DFT results

Formula, Symmetry, System, Method, Remark, Result
orthorhombic AgCoIrNi, #25, "+1% [010] uniaxial strain, lateral dimensions fixed", vdW-DF-cx, -, magnetization M 0.68 Bohr magnetons per atom
tetragonal Al₂GaIn₂P₅, #119, "+1.5% shear, axes [110] and [001]", PBEsol, -, lowest zone-center optical phonon frequency (negative if imaginary) 58.20 cm⁻¹; direction-averaged optical dielectric constant 9.824; orientationally averaged refractive index in the long-wavelength limit 3.134
trigonal Ge₈PbSn₃, #156, -, AM05, -, formation enthalpy 0.11 eV per atom
orthorhombic CoNiRuW, #47, under biaxial strain of +2% in the (001) plane, HSE06, -, density of states within about 0.2 eV of the Fermi energy 0.440 states/eV per atom; spin polarization near E_F 22.10 %; highest spin magnetic moment among all atomic sites 2.007 μ_B; total energy per atom referenced to zero strain 10.18 meV/atom; average in-plane stress (σ_xx + σ_yy)/2 (tensile > 0) 6.118 GPa
CdSiN2, I-42d, -2.25% biaxial strain in the (001) plane, WC, -, calculated band gap 1.75 eV
rhombohedral Cd₂MgTe₄Zn, #160, -, MACE-MPA-0 (machine-learned potential), without LO-TO splitting, top zone-centre optical mode 252 cm⁻¹
cubic GaIn₃, #221, -, r2SCAN, -, lowest zone-center optical phonon frequency (negative if imaginary) 32.55 cm⁻¹
2H-CSi, #186, "+4.5% shear, axes [112̄0] and [11̄00]", PET-OMAD-S (machine-learned potential), -, total energy per atom referenced to zero strain 12.14 meV/atom; τ 8.313 GPa